{"compound": "La2PdPt3Zn4", "space_group": "P-4m2, tetragonal", "method": "r2SCAN", "L*": 76, "a* coordinate in CIELAB color space": 7, "color parameter b*": 4, "CIELAB chroma C*": 8}
{"compound": "Ba2Ir2In", "space_group": "Immm, orthorhombic", "method": "r2SCAN", "L*": 75, "a* coordinate in CIELAB color space": 0.00, "color parameter b*": 1, "CIELAB chroma C*": 1}
{"compound": "PtRh2Te2", "space_group": "Ibam, orthorhombic", "method": "r2SCAN", "L*": 78, "a* coordinate in CIELAB color space": 3, "color parameter b*": 1, "CIELAB chroma C*": 3}
{"compound": "Pt12In3Sb", "space_group": "P4/mmm", "method": "r2SCAN", "L*": 83, "a* coordinate in CIELAB color space": 1, "color parameter b*": 2, "CIELAB chroma C*": 2}